Task: estimate the r2SCAN on r2SCAN+rVV10 geometries result for a surface Hf atom (bonded to 4 O and 2 F, and to F of the adsorbate; 0.9 Å below the adsorbate-free surface's top heavy atom) beside reacted MoF6 (split into F5Mo (on Hf and O) and F (on Hf)) on HfO2(001) (monoclinic, fluorinated, bridging F: 7.6 nm⁻²) (coverage = 0.95/nm2) (remark: one of several forms of this termination; the surface is metastable, as it has a lower form; other products may be lower).
Answer: Bader charge of Hf (ground state) 2.74 e and Bader charge of Hf (with the core hole, counting its charge) 2.93 e